DFT results

* copper palladium oxide Cu2Pd3O5 [Cccm], temperature: 300: r2SCAN+U (remark: without scattering by spins) phonon thermal conductivity κph in the direction where it is highest, from the Boltzmann equation with r2SCAN+U at 300 K 58.32 W m-1 K-1, average lattice thermal conductivity of the isotopically pure crystal at 300 K (BTE, r2SCAN+U) 54.95 W m-1 K-1, κph,a (300 K, r2SCAN+U BTE) 40.83 W m-1 K-1, b-axis lattice thermal conductivity κl at T = 300 K from Boltzmann transport theory at the r²SCAN+U level 58.32 W m-1 K-1, lattice thermal conductivity along the c axis at 300 K (BTE, r2SCAN+U) 55.81 W m-1 K-1